Simulation summary

1. hydroxylated α-Al₂O₃(0001) (15.3 bridging OH/nm²), C atom (in C6H14AlO2; bonded to 3 H and C; one of 4 alike) of the adsorbed product of the step O-H* + Al(OiPr)3 → O-Al(OiPr)2* + iPrOH, at a coverage of 0.73/nm²: PBEsol ΔSCF on r²SCAN+rVV10 geometries (remark: not checked against measurements; the product may have lower forms) core-level C 1s binding-energy shift (relative to C bonded to 3 H and C in gaseous Al(OiPr)3) -1.48 eV
2. hydroxylated monoclinic ZrO2(-111), with 4.5 bridging OH per nm², C atom (bonded to 2 H and 2 C; one of 2 alike) of intact adsorbed butanal, coverage 0.75 per nm²: PBEsol ΔSCF on r²SCAN+rVV10 geometries (remark: not checked against measurements; a bond of the surface opens) core-level C 1s binding-energy shift (relative to C bonded to 2 H and 2 C in gaseous butanal, a mean over 2 such atoms) -1.35 eV
3. a-InGaZnO₄ functionalized with OH at 6.9 groups/nm², C atom (in C2H7NSi; bonded to 3 H and N; one of 2 alike) of the adsorbed product of the step O-H* + O-SiH(NMe2)2* → (O)2SiH(NMe2)* + HNMe2 (earlier: SiH(NMe2)3 binds at O-H and loses NMe2 as HNMe2), at a coverage of 0.86/nm²: HSE06 ΔSCF on r²SCAN+rVV10 geometries (remark: not checked against measurements; one small patch, and a learned potential made the glass; the surface is metastable, as it has a lower form; the product may have lower forms) C 1s core-electron binding energy shift (ΔCEBE) from C attached to 3 H and one N in gaseous (Me2N)3SiH -0.63 eV
4. clean TiN(100) surface, C atom (in C5H5; bonded to H and 2 C, and to Ti of the surface; one of 2 alike) of reacted NiCp2 (split into C5H5Ni (on N) and C5H5 (on Ti)), at a coverage of 0.86/nm²: PBEsol ΔSCF on r²SCAN+rVV10 geometries (remark: not checked against measurements; other products may be lower) XPS chemical shift of C 1s vs. C bonded to 4 H in CH₄(g) (adsorbate-free surface work function added) -3.84 eV
5. α-cristobalite SiO2(101) with 4.9 single silanols per nm², C atom (in C5CrO5; bonded to O and Cr; C-O 1.15 Å, C-Cr 1.83 Å) of the adsorbed product of the step Cr(CO)6 → Cr(CO)5* + CO, coverage 0.61 per nm²: HSE06 ΔSCF on r²SCAN+rVV10 geometries (remark: not checked against measurements; the product may have lower forms; less sure, as electrons probably drifted into a level that the hole pulls down) change in carbon 1s binding energy from that of carbon bonded to oxygen and chromium in Cr(CO)₆ vapor -1.60 eV
6. Ru(0001) with one hcp-bound O atom per four top-layer Ru atoms (2×2 periodicity), C atom (bonded to 2 H and 2 C) of intact adsorbed Si(nPr)(OMe)3, at a coverage of 0.57/nm²: r²SCAN ΔSCF on r²SCAN+rVV10 geometries (remark: not checked against measurements) core-level C 1s binding-energy shift (relative to C bonded to 2 H and 2 C in gaseous Si(nPr)(OMe)3, after adding the adsorbate-free surface's work function) -0.73 eV, initial-state part of the C 1s shift (relative to C bonded to 2 H and 2 C in gaseous Si(nPr)(OMe)3, after adding the adsorbate-free surface's work function) 1.06 eV, final-state (screening) part of the C 1s shift (relative to C bonded to 2 H and 2 C in gaseous Si(nPr)(OMe)3, after adding the adsorbate-free surface's work function) -1.79 eV
7. Si(100)-(2×1):H,OH with one of each on every dimer and all OH along the same edge of the row, C atom (in C2H2; bonded to H and C, and to Si of the surface; one of 2 alike) of reacted C2H2 (inserted into a surface Si-Si bond), at a coverage of 0.85/nm²: PBEsol ΔSCF on r²SCAN+rVV10 geometries (remark: not checked against measurements; the surface is metastable, as it has a lower form; other products may be lower; less sure, as electrons probably drifted into a level that the hole pulls down) C 1s binding energy shift relative to the C atom bonded to H and C in gas-phase C₂H₂ -3.23 eV
8. HfO₂(-111) (monoclinic, hydroxylated, 2.3 terminal OH nm⁻² + 2.3 bridging OH nm⁻²), C atom (in C16H41HfN4; bonded to 2 H, N and C; C-N 1.47 Å, C-C 1.52 Å; one of 5 alike) of reacted Hf(NEt2)4 (turned into C16H41HfN4 (with H from the slab, on O)), at a coverage of 0.57/nm²: HSE06 ΔSCF on r²SCAN+rVV10 geometries (remark: not checked against measurements; other products may be lower) core-level C 1s binding-energy shift (relative to C bonded to 2 H, N and C in gaseous Hf(NEt2)4, a mean over 8 such atoms) -0.46 eV
9. 4H-SiC (space group P63mc), Ga on Si's site next to interstitial C, 4H polytype, charge -1, on the Si site with 4 C at 1.88 to 1.89 Å and the C site with 4 Si at 1.88 to 1.90 Å, atom: C with 1 C at 1.35 Å, 2 Si at 1.78 to 1.87 Å and 1 Ga at 2.14 Å, part of the defect: PBEsol ΔSCF on r²SCAN geometries (remark: such values missed their lab check) ΔEB(C 1s) relative to the perfect-crystal C site average -0.52 eV
10. clean MgO(100) surface, C atom (bonded to 3 H and N; one of 4 alike) of intact adsorbed Hf(NEtMe)4, at a coverage of 0.71/nm²: PBEsol ΔSCF on r²SCAN+rVV10 geometries (remark: not checked against measurements) C 1s core-level shift (CLS) vs. C bonded to 3 H and N in gas-phase TEMAH, averaged over 4 such atoms -0.90 eV
11. 0.25 ML O(fcc)/Ir(111)-(2×2), C atom (in C7H9Ru; bonded to 3 C and Ru) of the adsorbed product of the step Ru(EtCp)2 → Ru(EtCp)* + EtCp*, at a coverage of 0.98/nm²: RPBE ΔSCF on r²SCAN+rVV10 geometries (remark: not checked against measurements; the product may have lower forms) core-level C 1s binding-energy shift (relative to C bonded to 3 C and Ru in gaseous Ru(EtCp)2, after adding the adsorbate-free surface's work function) 0.26 eV
12. pristine (0001) facet of β-phase Si₃N₄, C atom (bonded to H and 2 C, and to Si of the surface; one of 2 alike) of intact adsorbed pyridine, at a coverage of 0.67/nm²: HSE06 ΔSCF on r²SCAN+rVV10 geometries (remark: not checked against measurements; the surface is metastable, as it has a lower form) core-level C 1s binding-energy shift (relative to C bonded to H and 2 C in gaseous pyridine, the lower in binding energy of 2 such) -1.11 eV
13. hydroxylated wurtzite ZnO(0001) with a bridging OH density of 5.6 × 10¹⁴ cm⁻², C atom (bonded to O and 2 C) of intact adsorbed hexafluoroacetylacetone (enol), at a coverage of 0.92/nm²: r²SCAN ΔSCF on r²SCAN+rVV10 geometries (remark: not checked against measurements; the slab has an unscreened polarization field; a bond of the surface opens) chemical shift in C 1s binding energy against C bonded to O and 2 C in gaseous 1,1,1,5,5,5-hexafluoro-2,4-pentanedione (bonds of 1.23, 1.43 and 1.54 Å to heavy atoms) -4.71 eV, initial-state part of the C 1s shift (relative to C bonded to O and 2 C in gaseous Hhfac, 1.23, 1.43 and 1.54 Å from its heavy neighbours) -3.24 eV, final-state (screening) part of the C 1s shift (relative to C bonded to O and 2 C in gaseous Hhfac, 1.23, 1.43 and 1.54 Å from its heavy neighbours) -1.47 eV
14. SiO₂ on (11-20) 4H-SiC, C atom (bonded to 1 H at 1.09 Å and 3 Si at 1.85 to 1.88 Å; bonded to the added H; 2.2 Å into the 4H-SiC from the interface) at a Si vacancy with added 2 H (charge -1; spin moment 1 μB; 2.1 Å into the 4H-SiC from the interface) in a stack: r²SCAN ΔSCF on HSE06 geometries (remark: atoms' shifts narrowly missed their lab check; one small model of the interface; the mean of any spin-split line) EB(C 1s) − ⟨EB⟩(C 1s inside defect-free 4H-SiC) -0.47 eV
15. clean Cu(111), C atom (bonded to 3 H and C; 2.8 Å above the adsorbate-free surface's top heavy atom) of intact adsorbed dicobalt hexacarbonyl tert-butylacetylene, at a coverage of 0.67/nm²: PBEsol ΔSCF on r²SCAN+rVV10 geometries (remark: not checked against measurements; partly dissociated, with a bond stretched by over 18%) core-level C 1s binding-energy shift (relative to C bonded to 3 H and C in gaseous CCTBA, after adding the adsorbate-free surface's work function) -1.69 eV
16. (100) surface of Si₀.₅Ge₀.₅ with each dimer capped by OH at silicon and H at germanium, the groups alternating sides along the row, C atom (in C2H6Al; bonded to 3 H and Al; one of 2 alike) of reacted AlMe3 (split into C2H7AlO (with OH from the slab, with no bond to the surface) and CH3 (on Si)), at a coverage of 0.82/nm²: r²SCAN ΔSCF on r²SCAN+rVV10 geometries (remark: not checked against measurements; one random arrangement of the alloy; other products may be lower) C 1s core-level shift (CLS) referenced to C coordinated by 3 H and Al in the free AlMe3 molecule -1.31 eV, initial-state C 1s CLS (ref.: C bonded to 3 H and Al in gas-phase TMA, AlMe3) 0.00 eV, C 1s core-level shift, final-state (screening) term, referenced to C bound to 3 H and Al in gaseous Al(CH3)3 -1.31 eV
17. clean Mo(110), C atom (bonded to 2 H and 2 C; one of 2 alike) of intact adsorbed BuSH, at a coverage of 0.89/nm²: RPBE ΔSCF on r²SCAN+rVV10 geometries (remark: not checked against measurements; at best metastable, as a reacted form is lower; the hole is probably overscreened in this small cell; a charge-transfer final state, so the main line may lie higher) core-level C 1s binding-energy shift (relative to C bonded to 2 H and 2 C in gaseous BuSH, the lower in binding energy of 2 such, after adding the adsorbate-free surface's work function) -0.98 eV
18. amorphous Ta2O5 with 4.7 OH per nm², C atom (in C3H8AlO2; bonded to H, O and 2 C) of the adsorbed product of the step O-AlMe(OiPr)* + H2O → O-Al(OH)(OiPr)* + CH4 (earlier: AlMe2(OiPr) monomer binds at O-H and loses Me as CH4), coverage 0.79 per nm²: HSE06 ΔSCF on r²SCAN+rVV10 geometries (remark: not checked against measurements; one small patch, and a learned potential made the glass; the surface is metastable, as it has a lower form; the product may have lower forms) C 1s CLS (zero at C attached to H, O and 2 C in gas-phase Me2AlOiPr) -1.12 eV
19. clean Al(111), C atom (in CO; bonded to O, and to Al of the surface) of the adsorbed product of the step CCTBA → CO* + C11H10Co2O5* (CCTBA dissociates at its Co-C bond), at a coverage of 0.91/nm²: RPBE ΔSCF on r²SCAN+rVV10 geometries (remark: not checked against measurements; the product may have lower forms) core-level C 1s binding-energy shift (relative to C bonded to O and Co in gaseous CCTBA, a mean over 6 such atoms, after adding the adsorbate-free surface's work function) -3.37 eV
20. clean Cu₂O(111) surface, C atom (bonded to O and 2 C) of intact adsorbed hexafluoroacetylacetone (enol), at a coverage of 0.81/nm²: PBEsol ΔSCF on r²SCAN+rVV10 geometries (remark: not checked against measurements; another termination may be more stable; the surface is metastable, as it has a lower form; includes a rearrangement of the slab; at best metastable, as a reacted form is lower; less sure, as electrons probably drifted into a level that the hole pulls down) chemical shift in C 1s binding energy against C bonded to O and 2 C in gaseous 1,1,1,5,5,5-hexafluoro-2,4-pentanedione (bonds of 1.31, 1.36 and 1.52 Å to heavy atoms) -2.81 eV
21. clean (100) surface of germanium with p(2×2) ordering of buckled dimers, C atom (bonded to 3 H and Ga; one of 3 alike) of intact adsorbed GaMe3, at a coverage of 0.78/nm²: r²SCAN ΔSCF on r²SCAN+rVV10 geometries (remark: not checked against measurements; at best metastable, as a reacted form is lower) ΔBE(C 1s) vs. C bonded to 3 H and Ga in GaMe3(g) -2.19 eV, C 1s initial-state shift with respect to C bound to 3 H and Ga in the gas-phase GaMe3 molecule -0.29 eV, final-state (screening) contribution to the C 1s core-level shift relative to C bonded to 3 H and Ga in gaseous GaMe3 -1.90 eV
22. clean Ti(0001), C atom (in C2H3O; bonded to O and C, and to 3 Ti of the surface) of reacted acetic acid (split into C2H3O (on Ti) and OH (on Ti)), at a coverage of 0.84/nm²: PBEsol ΔSCF on r²SCAN+rVV10 geometries (remark: not checked against measurements; other products may be lower) work-function-corrected C 1s BE shift (adsorbate-free surface Φ added) relative to C bonded to 2 O and C in gas-phase AcOH -6.03 eV